{"compound": "Ti4S3O3", "space_group": "C2, No. 5", "method": "PET-OMat-S (machine-learned potential)", "remark": "without LO-TO splitting", "highest phonon wavenumber at q = 0 (without LO–TO splitting) [cm⁻¹]": 519}
{"compound": "Cd4ZnS5", "space_group": "R3m", "method": "hybrid DFT (HSE06)", "theoretical minimum direct energy gap [eV]": 2.207}